formula; symmetry; system; method; remark; result
La-doped monoclinic Hf0.5Zr0.5O2 (P21/c) with La on 6.25% of cation sites and charge-compensating vacancies on 1.56% of O sites; -; on a (111) polar-phase template at +2% epitaxial strain, in its own energetically favored orientation, one Hf15Zr15La2O63 quasirandom configuration; HSE06 on r²SCAN+rVV10 geometries; not checked against measurements; energy difference from the polar Pca2_1 film, E − E_film(Pca2_1) 1.4 meV per formula unit
clean Ru(0001) surface; -; "tetrakis(dimethylamido)hafnium adsorbed on a full inhibitor layer of pyridine (bound by pyridine → pyridine*; 2.5 per nm²), less one molecule per cell,, 1.57 nm² supercell"; rev-vdW-DF2//r²SCAN+rVV10; not checked against measurements; molecular adsorption energy (negative if bound) -1.00 eV
hafnium disilicide (HfSi2); Cmcm; Si excess of 0.2 at.%; r²SCAN + dilute-defect thermodynamics; this method missed its lab check on diffusion in compounds; "effective activation energy for Si vacancy-mediated diffusion along the a axis at 300 °C (formation + migration) 2.49 eV; total effective activation energy Q_a for diffusion parallel to the a axis by the Hf antisite/vacancy defect pair at 300 °C, sum of formation and migration terms 6.66 eV; Q_eff (E_f + E_m) for diffusion via Si interstitials, ∥ a, 300 °C 4.02 eV"
a-HfO2 with a surface OH coverage of 6.7 per nm²; -; "reaction [C6H13S]* + Hf(NMe2)4 → NMe2* + [C6H13S]Hf(NMe2)3 (Hf(NMe2)4 = tetrakis(dimethylamido)hafnium) at a full inhibitor layer of hexanethiol (bound by HexSH + OH* → C6H13S* + H2O; 4.2 per nm²), less one molecule per cell,, 1.19 nm² supercell"; ωB97M-V//r²SCAN+rVV10; "not checked against measurements; from a constrained structure, not a true saddle; one patch of a glass that a learned potential made; the constraint may raise the top"; "E_TS − E(separated reactants) -0.10 eV; energy barrier with respect to the adsorbed state 0.81 eV"
gallium monoarsenide (GaAs); F-43m; Bi_As at the (111) intrinsic stacking fault, net charge 0 e; PBEsol on rescaled r²SCAN geometries (VASP); not checked against measurements; segregation energy at the site closest to the fault plane (negative = bound) -0.031 eV
O + Bi system (two neutral atoms in free space); -; spin-polarized (unrestricted), lowest state found; scalar-relativistic r²SCAN; -; "total spin squared ⟨S²⟩ at an interatomic distance of 1.1 Å 0.75; total spin squared ⟨S²⟩ at an interatomic distance of 1.2 Å 0.75; total spin squared ⟨S²⟩ at an interatomic distance of 1.3 Å 0.75; total spin squared ⟨S²⟩ at an interatomic distance of 1.4 Å 0.75; total spin squared ⟨S²⟩ at an interatomic distance of 1.5 Å 0.75; total spin squared ⟨S²⟩ at an interatomic distance of 1.6 Å 0.75"
amorphous In-Ga-Zn oxide (In:Ga:Zn = 4:1:1); -; "O atom (bonded to 4 In; 3.07 Å from the defect) at an O vacancy holding one H (charge -1; as H on metal; the missing O was bonded to 1 In and 2 Ga; nearest metals Zn at 1.7 Å, In at 1.8 Å, In at 2.3 Å, In at 2.4 Å and Ga at 3.5 Å)"; HSE06 on r²SCAN geometries; "such values missed their lab check; a learned potential made the glass; metals trap two of the electrons, and in HSE06 such forms are almost never as stable as charge +1"; oxygen-17 quadrupolar coupling C_Q -2.03 MHz
hexafluoroacetylacetone (enol) adsorbed on α-cristobalite SiO2(101) with 2.4 OSiMe3 and 2.4 OH per nm²; -; coverage 0.61 per nm², reacted: C6H5O2F6 (with CH3 from the surface, on Si), 1 O-H bond opened and 1 O-H bond formed; HSE06-D3//r²SCAN+rVV10; "not checked against measurements; one of several forms of this termination; other products may be lower"; adsorption energy with surface reaction, referenced to the gas-phase molecule (exothermic negative) -1.62 eV